{"compound": "Mg₅Ni", "space_group": "P4/mmm, no. 123", "system": "(110) surface, 6.6 Å film", "method": "r2SCAN+rVV10", "work function [eV]": 3.79}
{"compound": "Nb₆Mo₅Rh", "space_group": "Immm, no. 71", "system": "(001) surface, 6.8 Å film", "method": "HSE06 hybrid DFT", "work function [eV]": 4.74}
{"compound": "Sr₃InAlSi₂", "space_group": "Imm2, no. 44", "system": "(010) surface, 11.9 Å film", "method": "r2SCAN meta-GGA", "work function [eV]": 3.36}
{"compound": "CaCuBi", "space_group": "F-43m", "system": "(110) surface, 9.3 Å film", "method": "optB88-vdW", "work function [eV]": 3.35}
{"compound": "Cu₈P", "space_group": "I4/mmm, no. 139", "system": "(100) surface, 11.3 Å film", "method": "HSE06 hybrid DFT", "work function [eV]": 4.21}
{"compound": "Sc₃NiAl₃Si₂", "system": "(10-10)-oriented slab, about 11 Å thick (on the ordered crystal's own axes), with Mg for the outermost Sc", "method": "r2SCAN meta-GGA", "work function [eV]": 3.90}
{"compound": "Ti₂GaN", "space_group": "R3m, no. 160", "system": "(11-20) surface, 8.9 Å film", "method": "r2SCAN meta-GGA", "work function [eV]": 3.23}
{"compound": "BaAgF₆", "space_group": "R-3m, no. 166", "system": "(11-20) surface, 3.8 Å film", "method": "DFT (PBEsol)", "work function [eV]": 7.42}
{"compound": "WB2", "space_group": "R-3m", "system": "(11-20) surface, 9.0 Å film", "method": "DFT (PBEsol)", "work function [eV]": 5.02}
{"compound": "TaW₆", "system": "(10-10)-oriented slab, about 10 Å thick ({541} on the underlying cubic axes), with Mo for the outermost W", "method": "r2SCAN meta-GGA", "work function [eV]": 4.44}
{"compound": "Ca₂Pd₃Sb₂", "space_group": "C2/m, no. 12", "system": "(100) surface, 5.0 Å film", "method": "HSE06 hybrid DFT", "work function [eV]": 3.68}
{"compound": "Pb₈Te", "system": "(001)-oriented slab, about 10 Å thick, with Ge for the outermost Pb", "method": "SG4", "work function [eV]": 4.44}